DFT results

monoclinic Be2MgZn2O5 (space group Cm), +1.5% biaxial strain in the (001) plane by DFT-PBEsol => strain-induced change in total energy 2.233 meV per atom, average of the two in-plane principal stresses (tension taken as positive) 2.555 GPa
trigonal In2S3 (space group P-3m1), -1% biaxial strain in the (0001) plane by PBE+D3(BJ) => strain-induced change in total energy 2.053 meV per atom, average of the two in-plane principal stresses (tension taken as positive) -1.428 GPa
trigonal CdMnTe2 (space group P-3m1), -3% uniaxial strain along [0001], other dimensions held by DFT (LDA) (remark: doubtful) => strain-induced change in total energy 4.654 meV per atom
Hf2Zr3VN6 (space group C2), +1.5% uniaxial strain along [010] by MACE-MPA-0 (machine-learned potential) => strain-induced change in total energy 2.383 meV per atom, uniaxial stress (+ tensile, − compressive) 4.361 GPa
monoclinic InScAl2O6 (space group P21/c), +1% biaxial strain in the (001) plane, other dimensions held by DFT-r2SCAN => strain-induced change in total energy 2.358 meV per atom, average of the two in-plane principal stresses (tension taken as positive) 3.366 GPa
Pb5Ge11 (space group P3m1), +3% biaxial strain in the (0001) plane, other dimensions held by DFT-r2SCAN (remark: doubtful) => strain-induced change in total energy 16.46 meV per atom
hexagonal MoSSe (space group P63mc), +2.4% biaxial strain in the (0001) plane by DFT (LDA) => strain-induced change in total energy 16.14 meV per atom, average of the two in-plane principal stresses (tension taken as positive) 5.807 GPa
orthorhombic Zn2SnO4 (space group Pbam), -0.5% biaxial strain in the (001) plane by DFT-r2SCAN => strain-induced change in total energy 0.541 meV per atom, average of the two in-plane principal stresses (tension taken as positive) -1.366 GPa
rhombohedral Ta2WCo9 (space group R3m), +1.5% uniaxial strain along [0001] by EAM (force field) => strain-induced change in total energy 2.242 meV per atom, uniaxial stress (+ tensile, − compressive) 3.904 GPa
cubic Mg2AgCd (space group Fm-3m), -2% uniaxial strain along [111] by PET-MAD-S 1.6 (machine-learned potential) => strain-induced change in total energy 3.258 meV per atom, uniaxial stress (+ tensile, − compressive) -2.827 GPa
cubic TiNbCo4 (space group F-43m), +1.2% biaxial strain in the (111) plane by MACE-MPA-0 (machine-learned potential) => strain-induced change in total energy 3.287 meV per atom, average of the two in-plane principal stresses (tension taken as positive) 3.409 GPa
ZrSi (space group P63/mmc), -0.8% biaxial strain in the (0001) plane by DFT (LDA) => strain-induced change in total energy 1.233 meV per atom, average of the two in-plane principal stresses (tension taken as positive) -1.129 GPa
orthorhombic GeSi3 (space group Fmm2), -0.5% uniaxial strain along [001] by SevenNet-l3i5 (machine-learned potential) => strain-induced change in total energy 0.130 meV per atom, uniaxial stress (+ tensile, − compressive) -0.376 GPa
γ-InSe (space group R3m), +2% uniaxial strain along [0001] by optB88-vdW => strain-induced change in total energy 1.010 meV per atom, uniaxial stress (+ tensile, − compressive) 0.500 GPa
ZrSnSSe3, atomically thin sheet, +3.6% uniaxial strain along a shortest lattice vector by DFT-PBE (remark: doubtful) => strain-induced change in total energy 7.184 meV per atom
rhombohedral CdZnSn2O6 (space group R3), +0.75% biaxial strain in the (10-10) plane by DFT (LDA) => strain-induced change in total energy 0.778 meV per atom, average of the two in-plane principal stresses (tension taken as positive) 1.663 GPa